## ScInO3 (space group R-3)
r2SCAN meta-GGA results
r2SCAN electronic dielectric constant: 4.32

## AlCuMg$_{2}$Se$_{4}$ (space group No. 121)
r2SCAN meta-GGA results
r2SCAN electronic dielectric constant: 5.41

## rock-salt calcium monotelluride
r2SCAN meta-GGA results
r2SCAN electronic dielectric constant: 5.93

## Ca$_{2}$Hf$_{3}$O$_{8}$ (space group No. 12)
r2SCAN meta-GGA results
r2SCAN electronic dielectric constant: 3.60

## scheelite-type calcium molybdenum oxide
r2SCAN meta-GGA results
r2SCAN electronic dielectric constant: 3.75

## olivine-type cadmium orthogermanate (space group No. 62)
r2SCAN meta-GGA results
r2SCAN electronic dielectric constant: 3.84

## NaO$_{8}$Ta$_{3}$ (space group No. 14)
r2SCAN meta-GGA results
r2SCAN electronic dielectric constant: 4.54

## O$_{6}$PbTi$_{2}$ (space group No. 60)
r2SCAN meta-GGA results
r2SCAN electronic dielectric constant: 6.49